## (111) Si₄CS₆ surface (F4̄3m)
r2SCAN+rVV10 results
remark: may be polar
E_surf: 0.8 J m-2

## (103) ZnLuAsO surface (P4/nmm)
r2SCAN results
remark: may be polar
E_surf: 0.9 J m-2

## Ta5Tl2Te2 (I4/mmm)
PBEsol results
bulk modulus K: 58 GPa

## Pb₁₃In₂Ca₅ (P4/m)
r2SCAN results
magnetic moment per atom: 0.0 Bohr magnetons per atom